DFT results

Sc3AlIn2N6 [Cm] was studied in vdW-DF-cx (remark: doubtful: it includes the strain energy of another functional's geometry), where its E_mix (ref. ScInN2 and ScAlN2, both Cm) equals 40.08 meV/atom.